AuC$_{2}$Rb (space group P4$_{2}$/mmc, no. 131) | AK13 (remark: doubtful) | m$_{h}$* (harmonic average over directions): 0.894 m₀
chalcopyrite CdSiAs2 (space group I-42d) | HSE06 | m$_{h}$* (harmonic average over directions): 0.181 m₀
AsGdO$_{4}$ (space group I4$_{1}$/amd, no. 141) | PBEsol (remark: doubtful) | m$_{h}$* (harmonic average over directions): 2.504 m₀
ordered Zn$_{0.5}$Cd$_{0.5}$S$_{0.25}$Se$_{0.25}$Te$_{0.5}$ (space group C2, no. 5), superlattice with a 1 + 1 repeat | PBEsol | m$_{h}$* (harmonic average over directions): 0.208 m₀
BaBiHMg (space group P4/nmm, no. 129) | PBEsol | m$_{h}$* (harmonic average over directions): 0.223 m₀
full-Heusler Fe2TiGe (space group Fm-3m) | r2SCAN | m$_{h}$* (harmonic average over directions): 0.384 m₀
Br$_{4}$H$_{2}$LuSc (space group P$\bar{6}$m2, no. 187), superlattice with a 1 + 1 repeat | TASK | m$_{h}$* (harmonic average over directions): 1.786 m₀
BrCaSeTl (space group R3m, no. 160) | LDA | m$_{h}$* (harmonic average over directions): 0.496 m₀